Simulation summary

Formula & Case & Functional & Remark & Result \\
\hline
bare W(110) & reaction Hf(MeCp)2Me(OMe) → C14H19HfO* + H* (by C-H scission; Hf(MeCp)2Me(OMe) = methoxo(methyl)bis(methylcyclopentadienyl)hafnium) at a full inhibitor layer of acetic acid (bound by AcOH → C2H3O2* + ½ H2; 7.4 per nm²), less one molecule per cell,, 1.48 nm² cell & rev-vdW-DF2//r2SCAN+rVV10 & not checked against measurements; a product has no bond to the surface, and might desorb & ΔE$_{r}$ for forming the adsorbed products from the non-interacting reactants 0.93 eV \\
dissociation of adsorbed Al(N(CH$_{3}$)$_{2}$)2F into adsorbed Al(N(CH$_{3}$)$_{2}$)2 and F on Al-terminated Al$_{3}$Ti(110) & - & RPBE//rev-vdW-DF2 & this method puts whole depositions too far uphill & Δ$_{r}$E for separately adsorbed species 0.37 eV \\
reaction Al(CH3CH(CH2)CH3)3F* → Al(CH3CH(CH2)CH3)2F* + CH3CH(CH2)CH3* on Al-terminated γ-TiAl(110) & - & rev-vdW-DF2 & this method puts whole depositions too far uphill & Δ$_{r}$E for separately adsorbed species -0.16 eV \\
Re(0001) with 3.8×10¹⁴ cm⁻² Cl adsorbed on the terrace & etch step *ReCl3 + *Cl → ReCl4(g) (the Re is an adatom, and takes Cl from the terrace), 1.05 nm² surface cell & rev-vdW-DF2//r2SCAN+rVV10 & not checked against measurements; the path was followed in a higher electronic state & ΔE$_{rxn}$ before desorption of the products 0.43 eV \\
surface reaction CH$_{3}$CH$_{2}$C(O)CCCHCHCH* + O* ⟶ CH$_{3}$CH$_{2}$C(O)CCCHCHC* + OH* on the Mo(321) slab & - & r2SCAN+rVV10//rev-vdW-DF2 & not checked against measurements & Δ$_{r}$E for separately adsorbed species 0.24 eV \\
model of the native oxide film on cobalt, wurtzite CoO(0001) with bridging OH at a surface density of 5.7 nm⁻² & reaction Mo(CO)6 → Mo(CO)5* + CO, 1.40 nm² supercell & HSE06-D3(BJ)//r2SCAN+rVV10 & not checked against measurements & ΔE$_{r}$ for forming the adsorbed products from the non-interacting reactants 0.44 eV; reaction energy between isolated reactants and isolated products 0.13 eV; gaseous product desorption energy -0.31 eV \\
H loss from cyclo[CH$_{2}$CH$_{2}$CH$_{2}$CH$_{2}$CH$_{2}$CH$_{2}$CH$_{2}$CH$_{2}$]* to the surface, giving cyclo[CH$_{2}$CH$_{2}$CH$_{2}$CH$_{2}$CH$_{2}$CH$_{2}$CH$_{2}$CH]* + H*, on Ir(111) & - & r2SCAN+rVV10//rev-vdW-DF2 & not checked against measurements & Δ$_{r}$E for separately adsorbed species -0.14 eV \\
dissociation of adsorbed SiClI into adsorbed SiI and adsorbed Cl on the Ru/Si-terminated (110) surface of CsCl-type RuSi & - & optB88-vdW//rev-vdW-DF2 & not checked against measurements & Δ$_{r}$E for separately adsorbed species 0.46 eV \\
β-Si$_{3}$N$_{4}$(10$\bar{1}$0) surface without terminating groups & etch step Br2(g) → Br (on 1 N) + Br (on 1 Si), with the surface's N-Si parted (Br2 breaking its Br-Br bond), 1.32 nm² surface cell & rev-vdW-DF2//r2SCAN+rVV10 & not checked against measurements & reaction energy from separated reactants to product -3.23 eV \\
bare (100) face of TiN & reaction Ru(dmbd)(CO)3 → Ru(dmbd)(CO)2* + CO* (Ru(dmbd)(CO)3 = tricarbonyl(2,3-dimethylbutadiene)ruthenium) at a full inhibitor layer of trimethoxy(propyl)silane (bound by Si(nPr)(OMe)3 → SiC5H13O2* + CH3O*; 1.7 per nm²), 1.78 nm² supercell & optB88-vdW//r2SCAN+rVV10 & not checked against measurements & ΔE$_{r}$ for forming the adsorbed products from the non-interacting reactants 0.03 eV \\
a-SiO$_{2}$ (4.1 OH/nm²) & reaction O-[C6H15Si]* + Hf(NMe2)4 → O-Hf(NMe2)3* + [C6H15Si]NMe2 (Hf(NMe2)4 = tetrakis(dimethylamido)hafnium) at a full inhibitor layer of butyl(dimethylamino)dimethylsilane (bound by SiMe2(nBu)(NMe2) + H* → SiC6H15* + C2H7N; 2.1 per nm²), 1.45 nm² supercell & rev-vdW-DF2//r2SCAN+rVV10 & not checked against measurements; one patch of a glass that a learned potential made; the slab has a lower form & ΔE$_{r}$ for forming the adsorbed products from the non-interacting reactants 0.85 eV \\
*SiBrCl → *SiBr + *Cl on t-WSi$_{2}$(112) (tetragonal phase, Si-terminated) & - & rev-vdW-DF2 & not checked against measurements & Δ$_{r}$E for separately adsorbed species -0.28 eV \\